Calculated properties

* GaAlSc2N4 [Pm], periodic 3/3 multilayer: PBEsol mean distance from Al to its 4 nearest neighbours 1.921 Å, mean distance from Ga to its 4 nearest neighbours 1.961 Å